Computed values

compound; symmetry; method; nearest neighbours (Mg–Ga) [Å]; nearest neighbours (Mg–Bi) [Å]
Bi3 Ga1 Mg6; Pbam; r2SCAN+rVV10; 2.72; 2.92